Simulation summary

At the r²SCAN level, an O atom (neighbours Ga at 1.91 Å (which has 4 O), Zn at 1.92 Å (4 O), Zn at 1.98 Å (4 O), Zn at 2.17 Å (4 O); 3.84 Å from the defect) at an O vacancy (charge 0; the missing O was bonded to 2 Ga and 1 Zn; nearest metals Ga at 1.5 Å, Ga at 1.7 Å, Ga at 3.5 Å, Ga at 3.6 Å and Zn at 3.6 Å) in amorphous Ga-Zn-O with Ga:Zn = 1:1 (remark: such values missed their lab check; a learned potential made the glass; includes a lasting rearrangement of the glass; the sign means little, as η is near 1) shows a quadrupole coupling C_Q of ¹⁷O of 2.43 MHz and a field-gradient asymmetry η of 0.99.
At the r²SCAN level, an O atom (bonded to 3 In and 1 Ga at 1.88 to 2.36 Å) (the lower in coupling of 2 such) in amorphous In-Ga-O with In:Ga = 1:1 (quenched sample no. 7, free of defects) (remark: such values missed their lab check; a learned potential made the glass) shows a quadrupole coupling C_Q of ¹⁷O of -2.29 MHz and a field-gradient asymmetry η of 0.79.
According to transition-state theory on r²SCAN+rVV10, the reaction O-SiMe(OMe)2* + O3 → O-Si(OMe)2(OOOMe)* (oxidant's insertion; following O-H* + SiMe(OMe)3 → O-SiMe(OMe)2* + MeOH; the grafted Si is bonded to one O of the surface) on α-cristobalite SiO2(101) with 4.9 single silanols per nm² (1.63 nm² cell) (remark: not checked against measurements; a spin crossing wasn't calculated; one determinant describes ozone poorly; other bonds change too) has a log10 of the rate constant of crossing the barrier in s⁻¹ (from the adsorbed state, 300 °C) of 3.8 and a log10 of the rate constant of crossing the barrier in s⁻¹ (from the adsorbed state, 400 °C) of 4.9.
According to HSE06 (partly with r²SCAN force constants) + T-matrix and Boltzmann transport, interstitial Ar in C in Fd-3m (neutral) (remark: the same calculation in r2SCAN missed its lab check; from a small supercell, whose images affect the defect strongly) has a threshold defect concentration (lowering the lattice thermal conductivity at 300 K by 10%) of 1.5e+18 cm⁻³ and a threshold defect concentration (lowering the lattice thermal conductivity at 300 K by 50%) of 2.1e+19 cm⁻³.
At the LC-ωPBE-D3(BJ)/SMD//B3LYP-D4 level, the wet chemical oxidation of the In-Sb bond in InSb (cluster model InCl2(H2O)-SbH2) by aqueous H2O2 (with 3 extra water molecules treated explicitly, 1 mol L⁻¹ etchant, oxidation via a multistep mechanism) (remark: this method missed its lab check; includes the metal's uptake of water; the metal may hold too few waters) shows a Gibbs energy of the first transition state relative to the separated reactants (In-O forms and 2 H transfers, 25 °C) of 63.6 kJ/mol, a Gibbs energy of the intermediate relative to the separated reactants (with the bond whole and a new group other than water on the metal, 25 °C) of 37.9 kJ/mol and a Gibbs energy of the second transition state relative to the separated reactants (Sb-O forms, In-Sb breaks and O-O breaks, 25 °C) of 141.0 kJ/mol.
According to GGA-PBEsol, polar orthorhombic (Pca21) ZrO2 with La on 3.12% of the cation sites and V on 3.12% of the cation sites (stress-free, one quasi-random Zr30LaVO64 cell, single domain, axis 1 the long one and 3 along the polarization as counted from fluorite) (remark: not checked against measurements) has an elastic constant C11 of 296 GPa, an elastic constant C22 of 353 GPa, an elastic constant C33 of 344 GPa, an elastic constant C23 of 121 GPa, an elastic constant C13 of 94 GPa and an elastic constant C12 of 118 GPa.
According to rev-vdW-DF2, the sublimation Au2(C10H17N2)2(s) → Au2(C10H17N2)2(g) (C10H17N2 has SMILES CC1(C)CC2CC(C)(C)[N-]C2=N1) (molecular crystal, space group Pbca, 4 formula units per primitive cell) (remark: this method missed its lab check on differences between like compounds) has a change in zero-point energy on sublimation of -0.2 kJ/mol.
According to HSE06 + one-dimensional multiphonon theory, Cu on Ti's site in tetragonal SrTiO3 in I4/mcm (net spin 1 μB at charge +2 and 0 μB at charge +1) (remark: a lower electronic state was found; depends on the cell's size; may include a distortion of the host itself; from an extrapolated curve; other routes probably dominate; such values missed their lab check badly, and real capture can be far faster) has a direct multiphonon capture cross-section at 300 K (electron capture at charge +2) of 2.9e-18 cm², a direct multiphonon capture cross-section at 150 K (electron capture at charge +2) of 7.1e-19 cm², a direct multiphonon capture cross-section at 450 K (electron capture at charge +2) of 9.7e-18 cm², a direct multiphonon capture coefficient at 300 K (electron capture at charge +2) of 3.3e-11 cm³/s and an activation energy of the capture cross-section near 300 K (electron capture at charge +2) of 0.07 eV.
At the PBEsol on HSE06 geometries level, S on O's site in HfZrO4 in Pc (polar orthorhombic phase, Hf and Zr in alternate (001) planes, charge -1, spin 1/2, on the O site with 1 Hf and 2 Zr at a mean 2.11 Å, about C1 symmetry, nucleus: Zr with 7 O at 2.09 to 2.22 Å, 3.19 Å from the atom with the most spin) (remark: not checked against measurements) shows a quadrupole coupling eQVzz/h of ⁹¹Zr of 12.4 MHz.
At the HSE06 on r²SCAN geometries level, an O atom (bonded to 3 Ga; 3.91 Å from the defect) at an O vacancy (charge 0; the missing O was bonded to 3 Ga; nearest metals Ga at 1.5 Å, Ga at 1.8 Å, Ga at 2.4 Å, Ga at 2.9 Å and In at 3.6 Å) in amorphous In-Ga-O with In:Ga = 1:5 (remark: such values missed their lab check; a learned potential made the glass) shows a quadrupole coupling C_Q of ¹⁷O of 4.18 MHz.
According to DD-RSH-CAM, a boron dopant on a nitrogen site (BN) in tritantalum pentanitride (Ta3N5) in Cmcm (Wyckoff 4c, CN = 4 (Ta), d_avg = 2.14 Å) has a distance from the B atom to its nearest neighbour, N (charge +4) of 1.47 Å and a displacement of the B atom from the lattice site (charge +4) of 3.19 Å.
At the HSE level, a substitutional carbon impurity paired with a substitutional tellurium impurity (CSi–TeSi) in elemental silicon (Si) (charge state +1, total spin 1/2, approximate point group C3v) (remark: sensitive to the k-mesh) shows a net spin on all the C atoms of 0.60 electrons, a net spin on all the Si atoms of 0.34 electrons and a net spin on all the Te atoms of 0.06 electrons.